Computed values

Formula	Symmetry	Case	Method	Remark	Result
Cu2Ga4P2Se3S	#5	-	PBEsol	-	polycrystalline shear wave velocity 2.736 km s⁻¹; Debye temperature from elastic constants 332.4 K
CaMg4Ag2	#136	-	HSE06	-	DOS near EF (about ±0.4 eV) 0.330 states/eV per atom
ordered CdS0.125Se0.875	#156	neutral cadmium vacancy (site 6 of 8), 48-atom cell, from the pure elements	PBEsol	-	formation enthalpy 3.35 eV
Y3Sc3RhPb2	#189	-	optPBE-vdW	-	ΔHf -0.56 eV atom⁻¹
LaAuS2	#51	-	PET-MAD-S 1.6 (machine-learned potential)	without LO-TO splitting	highest Γ-point phonon frequency 336 cm^-1
Sc3Pd2Ni	#123	gold-for-palladium substitution, 1 in 8	r²SCAN	-	DOS near EF (about ±0.4 eV) 0.649 states/eV per atom
ZrMo3S8	Imm2	Cl substituting for S (site 2 of 4), 1 in 16	GFN1-xTB (tight binding)	doubtful: it relaxed to a cell whose proportions differ from the given one's by over 8%	DOS near EF (about ±0.4 eV) 0.306 states/eV per atom
Ru4NiSi5	#12	(100) slab, 17.6 Å film	LDA	-	work function Φ 5.10 eV
Pu4S3OF4	#121	-	r²SCAN	doubtful: it includes the strain energy of another functional's geometry	mixing enthalpy with respect to P4/nmm PuOF and P4/nmm PuSF 68.72 meV per atom
Ta4Si3	#139	-	r²SCAN	-	average volume per atom 15.9 Å3/atom
LaNiBi	#194	antimony-for-bismuth substitution, 1 in 12	HSE06	-	DOS near EF (about ±0.4 eV) 0.333 states/eV per atom
Rb2ReBr6	#225	(111) slab, 12.1 Å film	HSE06	not the ground state	ionization potential 6.53 eV
ordered Hf0.75Ti0.25N	#12	neutral hafnium vacancy (site 3 of 4), 48-atom cell, from the pure elements	r2SCAN+rVV10	doubtful: it includes the strain energy of another functional's geometry	formation enthalpy 2.44 eV
ZnAs2	#98	neutral interstitial hydrogen, 24-atom cell, Zn-rich	PET-MAD-S 1.6 (machine-learned potential)	-	formation enthalpy 0.84 eV
SrTiN2	-	(100) film, about 10 Å thick	r²SCAN	-	EA 1.92 eV
Ga2AlPAs2	#5	lead-for-aluminum substitution, 1 in 6	BLYP+D3	doubtful: it includes the strain energy of another functional's geometry	substitution energy E_sub 2.40 eV
Al3P2Sb	#44	(010) slab, 12.1 Å film	optB86b-vdW	-	ionization potential 4.84 eV
IrZn8	-	(100)-oriented slab, about 8 Å thick ({110} on the underlying cubic axes), with Cd for the outermost Zn	PBEsol	-	avg. NN distance rNN 2.657 Å; vertical distance between the top and bottom atoms 7.890 Å; distance from a substituted site to the nearest host atom in the film 2.787 Å
Bi3SbGa2Te9	Cm	sheet, 1 layer	MS1	-	calculated minimum vertical band gap 0.684 eV
Sn2Ge5	#8	arsenic-for-germanium substitution (site 3 of 10), 1 in 30	r²SCAN	doubtful	substitution energy E_sub 0.16 eV
InSbSe3	#36	-	r2SCAN+D3(BJ)	-	ΔHf -0.47 eV atom⁻¹
CaMg2Cu2	#139	neutral calcium antisite on the magnesium site, 25-atom cell, from the pure elements	HSE06	doubtful: it includes the strain energy of another functional's geometry	formation enthalpy 0.61 eV
La2FeCoO6	#148	-	r²SCAN	-	average volume per atom 11.5 Å3/atom
Rb2Na2Cu2SbP	#6	-	r²SCAN	-	Hill-averaged shear modulus GH 10.25 GPa; Young's modulus (Voigt–Reuss–Hill average) 27.18 GPa; Poisson's ratio (Voigt–Reuss–Hill average) 0.327; polycrystalline longitudinal elastic wave velocity vl 3.205 km s⁻¹; polycrystalline shear wave velocity 1.627 km s⁻¹; Debye temperature from elastic constants 181.8 K
Mg3AuAg2	#164	neutral magnesium vacancy (next to 7 Ag and 1 Au), 36-atom cell, from the pure elements	r2SCAN+SOC	doubtful: it includes the strain energy of another functional's geometry	formation enthalpy 1.37 eV
ScCo2ZnGe2	#164	-	MACE-MPA-0 (machine-learned potential)	-	minimum optical phonon frequency ω_min at the Γ point (imaginary modes negative) 122.2 cm^-1
CaMgY2	#99	zirconium-for-calcium substitution, 1 in 8	PBEsol	-	DOS near EF (about ±0.4 eV) 1.272 states/eV per atom
In4Ga2Te3Se3	#156	-	LDA	-	calculated electronic gap between occupied and empty levels 0.100 eV
Hf2Pt9Ga	#123	-	rMGGAC	-	DOS near EF (about ±0.4 eV) 0.363 states/eV per atom
BaIr2B2	I4/mmm	(101) surface, 11.1 Å film	HSEsol	-	work function Φ 4.42 eV
ordered Sn0.5Ge0.25Si0.25	#6	neutral tin vacancy (site 3 of 6), 24-atom cell	LDA	doubtful	DOS near EF (about ±0.4 eV) 0.227 states/eV per atom
Ga3P2As	#156	cadmium-for-gallium substitution (site 4 of 6), 1 in 18	LDA	doubtful: it includes the strain energy of another functional's geometry	substitution energy E_sub 1.15 eV